In₅PS₄Cl₂ in Amm2; LAK; mean electron mass 0.93 m_e
cubic PbTiO₃, under an applied pressure of 12 GPa; r²SCAN; mean electron mass 0.67 m_e
BiAlO₃ in R3m, biaxially strained by -1% in the (0001) plane; GGA-PBE; mean electron mass 0.31 m_e
In₃GaSe₄ in Pm, -1.2% strain applied along the [100] axis; PBE+D3(BJ); mean electron mass 0.08 m_e
BiSbSe3 in C2/m; LDA; mean electron mass 0.14 m_e
W₃MoO₁₂ in P4/mmm; r²SCAN (remark: doubtful); mean electron mass 0.25 m_e
Al2AsSb in P-4m2; LDA; mean electron mass 0.12 m_e
SnSiO₄ in I4̄, in the GeSiO₄ lattice; r²SCAN; mean electron mass 0.52 m_e
Sr4IBr7 in Cm, on the lattice of Ca4IBr7; r²SCAN; mean electron mass 0.76 m_e
AgCu₂Br₃ in Cmcm; r²SCAN; mean electron mass 0.32 m_e
NaGaSe2 in I4/mcm; GGA-PBEsol; mean electron mass 0.32 m_e
Sn₃SiO₈ in Immm; GGA-PBE; mean electron mass 0.21 m_e
GeSi₅C₆ in P3m1, under an applied pressure of 6 GPa; GGA-PBE (remark: doubtful: the differences between the cells may be largely numerical noise or rounding); mean electron mass 0.44 m_e
Pb₂TiSnO₆ in Pmm2; LDA+U; mean electron mass 0.53 m_e
VTiNbO6 in Cm; r²SCAN; mean electron mass 2.15 m_e
ZrTi₃O₈ in Cmmm, biaxially strained by -0.8% in the (010) plane; GFN1-xTB (tight binding) (remark: doubtful); mean electron mass 1.55 m_e